{"formula": "tetragonal Al2Se3 (aluminum selenide)", "sg": "I41md", "case": "Vac(Al)⁰, 30-atom host supercell", "xc": "r2SCAN", "remark": "doubtful", "total spin magnetic moment of the cell [μB]": 0.333, "largest single-site spin moment (m_max) [μB]": 0.065}
{"formula": "Ba2BiTaO6", "sg": "R-3", "case": "Li substituting for Bi, 1 in 4", "xc": "PBEsol", "remark": "doubtful: the moment doesn't fit the electron count, so bands are partly filled on this k-mesh", "total spin magnetic moment of the cell [μB]": 1, "largest single-site spin moment (m_max) [μB]": 0.056}
{"formula": "monoclinic PdCuP2O7", "sg": "C2", "case": "Kr(i)⁰, 33-atom host supercell", "xc": "HSE06", "remark": "not the ground state", "total spin magnetic moment of the cell [μB]": 3, "largest single-site spin moment (m_max) [μB]": 0.812}
{"formula": "trigonal ordered Cs0.5Na2.5Bi", "sg": "P3m1", "case": "Na(Bi)⁰ (11-fold site), 32-atom host supercell", "xc": "PBEsol", "remark": "doubtful", "total spin magnetic moment of the cell [μB]": 0.250, "largest single-site spin moment (m_max) [μB]": 0.004}
{"formula": "chalcopyrite AgInS2", "sg": "I-42d", "case": "Zr substituting for In, 1 in 8", "xc": "LDA", "remark": "doubtful", "total spin magnetic moment of the cell [μB]": 0.185, "largest single-site spin moment (m_max) [μB]": 0.124}
{"formula": "monoclinic CaAgF4", "sg": "C2/c", "case": "Vac(Ag)⁰, 24-atom host supercell", "xc": "PBEsol", "total spin magnetic moment of the cell [μB]": 1, "largest single-site spin moment (m_max) [μB]": 0.251}
{"formula": "MnP4", "sg": "Cc", "case": "Ru substituting for Mn (site 2 of 2), 1 in 8", "xc": "r2SCAN", "total spin magnetic moment of the cell [μB]": 1, "largest single-site spin moment (m_max) [μB]": 0.874}
{"formula": "cubic tin telluride", "case": "Mo(Sn), substituted fraction x = 1/16", "xc": "r2SCAN+rVV10", "total spin magnetic moment of the cell [μB]": 4, "largest single-site spin moment (m_max) [μB]": 3.081}